First-principles data

We ran r²SCAN+U on monoclinic Cs$_2$PuCl$_4$F$_2$ [C2/m] and found that its V$_{zz}$ at the Cs nucleus is 4.17 ×10²¹ V/m², its EFG asymmetry parameter η at the Cs site is 0.72, its modulus of the cesium nuclear quadrupole coupling e²Qq/h is 0.346 MHz, its highest nuclear quadrupole resonance frequency of cesium is 0.070 MHz, its V$_{zz}$ at the Cl nucleus is 5.70 ×10²¹ V/m² and its EFG asymmetry parameter η at the Cl site is 0.37.
We ran r2SCAN on trigonal Ru$_2$Pt [P$\bar{3}$m1] and found that its closest Ru–Ru contact distance is 2.57 Å and its closest Pt–Pt contact distance is 2.71 Å.
We ran r2SCAN on hexagonal Co$_2$Ga$_5$ [P6$_3$/mmc] and found that its Co 3d PDOS at E$_F$ (states/eV/Co atom) is 0.23, its Ga 4s PDOS at E$_F$ (states/eV/Ga atom) is 0.013 and its Ga 4p PDOS at E$_F$ (states/eV/Ga atom) is 0.056.
We ran r²SCAN+rVV10 on rhombohedral Tl$_4$Ho$_3$PuS$_8$ [R$\bar{3}$m] (remark: 4f levels left out) and found that its ΔE$_{hull}$ is 2 meV atom⁻¹, its density is 7.31 g/cm^3 and its total magnetic moment μ$_{tot}$ excluding 4f electrons is 0.00 μB per formula unit.